transition-state theory on r2SCAN+rVV10 gives (2,4-dimethylpentadienyl)(ethylcyclopentadienyl)ruthenium adsorbed on a full inhibitor layer of butanal (bound by butanal → C4H8O*; 0.9 per nm²) on amorphous Si3N4 with 4.3 NH2 and 4.3 NH per nm² (1.16 nm² cell) (remark: not checked against measurements; crowded by its periodic images; one patch of a glass that a learned potential made; the slab has a lower form; with estimated vibrations) a Arrhenius activation energy of molecular desorption (250 °C) of 0.92 eV, a log10 of the prefactor of molecular desorption in s⁻¹ (250 °C) of 18.9, a log10 of the rate constant of molecular desorption in s⁻¹ (150 °C) of 7.9, a log10 of the rate constant of molecular desorption in s⁻¹ (250 °C) of 10.0 and a log10 of the rate constant of molecular desorption in s⁻¹ (350 °C) of 11.4. transition-state theory on optB88-vdW//r2SCAN+rVV10 predicts that Mo(CO)6 adsorbed on a full inhibitor layer of butanal (bound by butanal → C4H7O* + ½ H2; 4.0 per nm²), less one molecule per cell, on bare tungsten(110) (surface cell area 1.48 nm²) (remark: not checked against measurements; with estimated vibrations) has a Arrhenius activation energy of molecular desorption (250 °C) of 0.84 eV, a log10 of the rate constant of molecular desorption in s⁻¹ (150 °C) of 9.5, a log10 of the rate constant of molecular desorption in s⁻¹ (250 °C) of 11.4 and a log10 of the rate constant of molecular desorption in s⁻¹ (350 °C) of 12.7. transition-state theory on optB88-vdW//r2SCAN+rVV10 predicts that methoxo(methyl)bis(methylcyclopentadienyl)hafnium adsorbed on a full inhibitor layer of bis(dimethylamino)dimethylsilane (bound by SiMe2(NMe2)2 → SiC6H17N2* + ½ H2; 1.9 per nm²), less one molecule per cell, on bare ruthenium(0001) (surface cell area 1.57 nm²) (remark: not checked against measurements; with estimated vibrations) has a Arrhenius activation energy of molecular desorption (250 °C) of 1.45 eV, a log10 of the rate constant of molecular desorption in s⁻¹ (150 °C) of 4.1, a log10 of the rate constant of molecular desorption in s⁻¹ (250 °C) of 7.4 and a log10 of the rate constant of molecular desorption in s⁻¹ (350 °C) of 9.7. transition-state theory on ωB97M-V//r2SCAN+rVV10 gives SiH3(NSi2H6) adsorbed on methylated amorphous SiO2 (a model of SiOCH), with 2.8 Si-CH3 and 1.4 OH per nm² (1.45 nm² cell) (remark: not checked against measurements; one patch of a glass that a learned potential made; the slab may have a lower form) a Arrhenius activation energy of molecular desorption (250 °C) of 0.51 eV, a log10 of the rate constant of molecular desorption in s⁻¹ (150 °C) of 10.6, a log10 of the rate constant of molecular desorption in s⁻¹ (250 °C) of 11.8, a log10 of the rate constant of molecular desorption in s⁻¹ (350 °C) of 12.5 and a log10 of the rate constant of molecular desorption in s⁻¹ (450 °C) of 13.1. transition-state theory on HSE06-D3(BJ)//r2SCAN+rVV10 predicts that WCl5 adsorbed on a full inhibitor layer of (dimethylamino)trimethylsilane (bound by SiMe3(NMe2) + H* → SiC3H9* + C2H7N; 2.7 per nm²) on amorphous Al<sub>2</sub>O<sub>3</sub> surface with an OH density of 7.2 nm⁻² (surface cell area 1.11 nm²) (remark: not checked against measurements; one patch of a glass that a learned potential made; the slab has a lower form; with estimated vibrations) has a Arrhenius activation energy of molecular desorption (400 °C) of 0.72 eV, a log10 of the rate constant of molecular desorption in s⁻¹ (250 °C) of 9.7, a log10 of the rate constant of molecular desorption in s⁻¹ (400 °C) of 11.2 and a log10 of the rate constant of molecular desorption in s⁻¹ (550 °C) of 12.2. transition-state theory on rev-vdW-DF2//r2SCAN+rVV10 predicts that MoCl5 adsorbed on a full inhibitor layer of thiophene (bound by thiophene → C4H3S* + ½ H2; 3.9 per nm²) on pristine (100) surface of TiN (surface cell area 1.78 nm²) (remark: not checked against measurements; with estimated vibrations) has a Arrhenius activation energy of molecular desorption (400 °C) of 1.98 eV, a log10 of the rate constant of molecular desorption in s⁻¹ (250 °C) of -0.3, a log10 of the rate constant of molecular desorption in s⁻¹ (400 °C) of 3.9 and a log10 of the rate constant of molecular desorption in s⁻¹ (550 °C) of 6.6. transition-state theory on optB88-vdW//r2SCAN+rVV10 predicts that tricarbonyl(trimethylenemethane)ruthenium adsorbed on a full inhibitor layer of bis(dimethylamino)dimethylsilane (bound by SiMe2(NMe2)2 + H* → SiC4H12N* + C2H7N; 2.0 per nm²) on amorphous TiO<sub>2</sub> surface with an OH density of 4.1 nm⁻² (surface cell area 1.46 nm²) (remark: not checked against measurements; one patch of a glass that a learned potential made; with estimated vibrations) has a Arrhenius activation energy of molecular desorption (250 °C) of 0.67 eV, a log10 of the rate constant of molecular desorption in s⁻¹ (150 °C) of 9.5, a log10 of the rate constant of molecular desorption in s⁻¹ (250 °C) of 11.1 and a log10 of the rate constant of molecular desorption in s⁻¹ (350 °C) of 12.1.